r2SCAN ΔSCF run on amorphous InGaZnO4 (cooled at 270 K/ps), In atom (neighbours O at 2.01, 2.11, 2.15, 2.19 and 2.37 Å; nearest metal Ga at 3.00 Å; 2.38 Å from the defect) at an O vacancy (charge +2; the missing O was bonded to 1 In, 1 Ga and 2 Zn; nearest metals Ga at 2.2 Å, In at 2.4 Å, Zn at 2.7 Å, Zn at 2.9 Å and Ga at 3.3 Å) (remark: not checked against measurements; a learned potential made the glass; without the cell's charged background, about 0.2 eV higher per unit of positive charge) finished: core-level In 3d binding-energy shift (relative to its element's mean in the defect-free film) = 0.85 eV